At the rev-vdW-DF2 level, an ordered monolayer of the thiol C6H6S (R-SH → RS* + ½ H2, R = phenyl) on clean Al(111) single-crystal surface (grafting density 4.15 molecules/nm², 2 per simulation cell) shows an average number of bonds between adsorbate and surface, Nb of 2 per molecule and a mean S_ads–Al_surf bond length of 2.46 angstrom.